Calculated properties

DFT-r2SCAN predicts that AgReO4 (silver(I) perrhenate) in F-43m has a calculated density of 3.00 g/cm^3, an E_hull (compound itself excluded from the hull) of 86 meV/atom and a cohesive energy per atom of 4.96 eV/atom. Experimentally, AgReO4 (I41/a) has a density of 7.05 g/cm³ (298 K).
DFT-r2SCAN predicts that SrTiNb2N5 in P2_1/m has a calculated density of 5.46 g/cm^3, an E_hull (compound itself excluded from the hull) of -24 meV/atom, a cohesive energy per atom of 6.19 eV/atom and a total DOS at the Fermi energy of 0.13 per eV per atom.
r²SCAN+rVV10 gives Cs10CrO5(N3)5F in P1 a calculated density of 3.82 g/cm^3, an E_hull (compound itself excluded from the hull) of 28 meV/atom and a cohesive energy per atom of 4.00 eV/atom.
DFT-r2SCAN predicts that FeCoAl3 in P3m1 has a calculated density of 4.60 g/cm^3, an E_hull (compound itself excluded from the hull) of 130 meV/atom, a cohesive energy per atom of 4.27 eV/atom and a total DOS at the Fermi energy of 0.82 per eV per atom.
r²SCAN+rVV10 predicts that Fr3RbPt2BiSb3 in Pm has a calculated density of 7.29 g/cm^3 and an E_hull (compound itself excluded from the hull) of 3 meV/atom.
r²SCAN+rVV10 gives Ni2Ir2S5 in P6_3/mmc a calculated density of 7.82 g/cm^3, an E_hull (compound itself excluded from the hull) of 178 meV/atom, a cohesive energy per atom of 4.82 eV/atom and a total DOS at the Fermi energy of 0.37 per eV per atom.
DFT-r2SCAN gives TbTiVN4 in Cmc2_1 a calculated density of 6.93 g/cm^3, an E_hull (compound itself excluded from the hull) of 104 meV/atom and a total DOS at the Fermi energy of 0.07 per eV per atom.
rev-vdW-DF2 predicts that MoS3 (molybdenum(VI) sulfide) in R-3 has a calculated density of 3.93 g/cm^3 and an E_hull (compound itself excluded from the hull) of 365 meV/atom.
DFT-r2SCAN gives InWO3 in Pn-3 a calculated density of 7.98 g/cm^3, an E_hull (compound itself excluded from the hull) of 137 meV/atom and a cohesive energy per atom of 5.53 eV/atom.
r²SCAN+rVV10 predicts that LaAuS in P4/nmm has a calculated density of 8.68 g/cm^3, an E_hull (compound itself excluded from the hull) of 59 meV/atom, a cohesive energy per atom of 5.39 eV/atom and a total DOS at the Fermi energy of 0.28 per eV per atom.
r²SCAN+rVV10 gives YCu3Sb3 in P6_3/m a calculated density of 7.72 g/cm^3, an E_hull (compound itself excluded from the hull) of 56 meV/atom, a cohesive energy per atom of 3.94 eV/atom and a total DOS at the Fermi energy of 0.27 per eV per atom.
DFT-r2SCAN predicts that Cr8B in Cmcm has a calculated density of 6.50 g/cm^3, an E_hull (compound itself excluded from the hull) of 100 meV/atom, a cohesive energy per atom of 3.78 eV/atom and a total DOS at the Fermi energy of 0.10 per eV per atom.
r²SCAN+rVV10 predicts that Ta2S5 in Immm has a calculated density of 5.79 g/cm^3, an E_hull (compound itself excluded from the hull) of 237 meV/atom, a cohesive energy per atom of 5.41 eV/atom and a total DOS at the Fermi energy of 0.09 per eV per atom.
DFT-r2SCAN predicts that CaIn2O2 in P-3m1 has a calculated density of 5.61 g/cm^3, an E_hull (compound itself excluded from the hull) of 187 meV/atom and a cohesive energy per atom of 4.24 eV/atom.
r²SCAN+rVV10 gives Mo2CoAs3 in P63/mmc a calculated density of 8.68 g/cm^3, an E_hull (compound itself excluded from the hull) of 30 meV/atom, a cohesive energy per atom of 4.64 eV/atom and a total DOS at the Fermi energy of 0.45 per eV per atom.
DFT-r2SCAN gives CaCr2Bi2 in I4/mmm a calculated density of 7.46 g/cm^3, an E_hull (compound itself excluded from the hull) of 170 meV/atom, a cohesive energy per atom of 2.93 eV/atom and a total DOS at the Fermi energy of 0.66 per eV per atom.
r²SCAN+rVV10 gives Ni3GaAs3 in Pmn21 a calculated density of 7.71 g/cm^3, an E_hull (compound itself excluded from the hull) of 42 meV/atom, a cohesive energy per atom of 4.16 eV/atom and a total DOS at the Fermi energy of 0.34 per eV per atom.
r²SCAN+rVV10 predicts that Sr2SnGe in Amm2 has a calculated density of 4.85 g/cm^3, an E_hull (compound itself excluded from the hull) of 17 meV/atom, a cohesive energy per atom of 3.62 eV/atom and a total DOS at the Fermi energy of 0.32 per eV per atom.
r²SCAN+rVV10 predicts that GaSnO2 in P63/mmc has a calculated density of 7.16 g/cm^3, an E_hull (compound itself excluded from the hull) of 309 meV/atom, a cohesive energy per atom of 4.45 eV/atom and a total DOS at the Fermi energy of 0.10 per eV per atom.
DFT-r2SCAN predicts that LiNi2Pd9Te2 in P4/mmm has a calculated density of 9.78 g/cm^3, an E_hull (compound itself excluded from the hull) of 71 meV/atom, a cohesive energy per atom of 3.93 eV/atom and a total DOS at the Fermi energy of 0.35 per eV per atom.
DFT-r2SCAN predicts that KNi6O12 in I4/m has a calculated density of 5.08 g/cm^3, an E_hull (compound itself excluded from the hull) of 5 meV/atom, a cohesive energy per atom of 4.36 eV/atom and a total DOS at the Fermi energy of 0.38 per eV per atom.
DFT-r2SCAN gives VCo3Pd2 in Pmmm a calculated density of 9.48 g/cm^3, an E_hull (compound itself excluded from the hull) of 129 meV/atom, a cohesive energy per atom of 4.54 eV/atom and a total DOS at the Fermi energy of 0.85 per eV per atom.
DFT-r2SCAN predicts that Ag5(HF2)2F8 in C2/m has a calculated density of 5.20 g/cm^3, an E_hull (compound itself excluded from the hull) of 45 meV/atom and a cohesive energy per atom of 2.91 eV/atom.
DFT-r2SCAN gives VSi2 (vanadium disilicide) in Fddd a calculated density of 4.74 g/cm^3, a cohesive energy per atom of 5.11 eV/atom and a total DOS at the Fermi energy of 0.425 per eV per atom. Experimentally, VSi2 (CrSi2 type, P6222) has a density of 4.71 g/cm³ (X-ray).